Calculated properties

Within r2SCAN ΔSCF, an O atom (of a hydroxyl; neighbours Zn at 2.00 Å (which has 4 O), Zn at 2.03 Å (4 O), Zn at 2.04 Å (4 O); H at 0.978 Å; 0.98 Å from the defect) at interstitial H (charge +1; as a hydroxyl; nearest metals Zn at 2.3 Å, Zn at 2.6 Å, Zn at 2.6 Å, Zn at 2.7 Å and Ga at 2.8 Å) in non-crystalline InGaZnO4 (remark: a learned potential made the glass; without the cell's charged background, about 0.2 eV higher per unit of positive charge) is found to have a core-level O 1s binding-energy shift (relative to its element's mean in the defect-free film) of 0.97 eV.